## H2O* dissociation to OH* + H* on CH2CHCHCH2/Mo(110) with 1.8 CH2CHCHCH2 species/nm², cell cross-section 1.12 nm^2
harmonic transition-state theory on r²SCAN+rVV10//rev-vdW-DF2 results
remark: the same calculation in rev-vdW-DF2 missed its lab check on clean surfaces' barriers; the layer has a lower arrangement that the search missed
log10 of the forward rate constant in s⁻¹ at 200 °C: 10.2
log10 of the forward rate constant in s⁻¹ at 300 °C: 10.5
log10 of the forward rate constant in s⁻¹ at 400 °C: 10.8
log10(k_rev/s⁻¹) at 300 °C, per site at unit coverages: -4.4

## Al(dmap)I2* → AlI2* + dmap* on the Al-terminated NiAl(100) surface, dmap: 1-dimethylamino-2-propoxide
harmonic transition-state theory on rev-vdW-DF2 results
remark: this method missed its lab check on barriers; close to its periodic image, so may depend on the cell's size
log10 of the forward rate constant in s⁻¹ at 200 °C: 6.0
log10 of the forward rate constant in s⁻¹ at 300 °C: 7.3
log10 of the forward rate constant in s⁻¹ at 400 °C: 8.2
log10 of the reactive sticking probability at 300 °C: 0.0